DFT results

According to r2SCAN+rVV10, rock salt AlN with Ga on 12.5% of the cation sites and Gd on 12.5% of the cation sites (stress-free, one quasi-random Al36Ga6Gd6N48 cell) (remark: not checked against measurements) has a unit-cell parameter a of 4.225 Å.

According to PBEsol, planar-constrained layered-hexagonal AlN:P (P on 8.33% of anion sites) (variable-cell relaxation to zero stress, Al48P4N44 supercell) (remark: not checked against measurements) has a unit-cell parameter a of 3.345 Å and a c-axis lattice constant of 4.350 Å.